DFT results

monoclinic YSc2Hf3CN5 (space group Cm, monoclinic) by r²SCAN => energy of formation -2.0 eV/atom
tetragonal ordered Sr0.5Ca0.5NbO3 (space group I-42m, tetragonal) by r2SCAN+rVV10 => energy of formation -3.1 eV/atom
orthorhombic Sc2Pd2Ga (space group Immm, orthorhombic) by PBEsol => energy of formation -0.8 eV/atom
cubic HfRhPdSn (space group F-43m, cubic) by HSE06 (remark: doubtful: it includes the strain energy of another functional's geometry) => energy of formation -0.9 eV/atom
PbSnSSe (space group Cm) by PBEsol => energy of formation -0.5 eV/atom
monoclinic Ta4V4GaGe3 (space group P2/m, monoclinic) by HSE06 => energy of formation -0.4 eV/atom
ilmenite-type MgSnO3 (space group R-3, rhombohedral) by r²SCAN => energy of formation -2.4 eV/atom
triclinic CdVO3 (space group P-1, triclinic) by r2SCAN+D3(BJ) (remark: doubtful) => energy of formation -2.1 eV/atom